## ordered BeSe$_{0.5}$S$_{0.5}$ in P$\bar{4}$m2
r²SCAN results
shear elastic modulus: 63 GPa
modulus of elasticity: 153 GPa

## K1 Mg1 Sb1 in P4/nmm
r²SCAN+rVV10 results
shear elastic modulus: 16 GPa
modulus of elasticity: 41 GPa